[LAK on r²SCAN geometries] non-crystalline InGaZnO₄ formed by cooling at 3 kelvin per picosecond, O atom (bonded to 3 In and 1 Zn; 2.59 Å from the defect) at an O vacancy holding two H (charge +2; as one H on metal and a hydroxyl; the missing O was bonded to 2 In and 1 Zn; nearest metals In at 2.1 Å, Zn at 2.1 Å, In at 2.2 Å, Ga at 2.9 Å and Zn at 3.4 Å) (remark: such values missed their lab check; a learned potential made the glass): quadrupole coupling C_Q of ¹⁷O = -2.61 MHz
[HSE06 on r²SCAN geometries] amorphous In-Ga-Zn-O (In:Ga:Zn = 1:3:2), O atom (bonded to 1 In, 1 Ga and 1 Zn at 1.84 to 2.07 Å), pristine structure from quench run 4 (remark: such values missed their lab check; a learned potential made the glass): quadrupole coupling C_Q of ¹⁷O = 5.20 MHz